Computed values

| Formula | Case | Functional | Remark | Transition-state energy relative to the gas-phase reactant [eV] |
|---|---|---|---|---|
| Ru(0001) surface step CH3CH(CH3)OH(a) → CH3CH(CH2)OH(a) + H(a) (1.9 MeCp/nm² preadsorbed) | A = 1.59 nm² | r2SCAN+rVV10//rev-vdW-DF2 | the same calculation in rev-vdW-DF2 missed its lab check on clean surfaces' barriers; any barrier to entering the layer is left out | -0.21 |
| step 1,3-cyclohexadiene* → cyclo[CH2CHCHCHCHCH]* + H* on Rh(111) bearing a precoverage of 3.0 PF3 per nm² | 1.01 nm² cell, chd: 1,3-cyclohexadiene | rev-vdW-DF2 | this method missed its lab check on clean surfaces' barriers; any barrier to entering the layer is left out; the saddle is mainly another motion than the bond's breaking | -1.95 |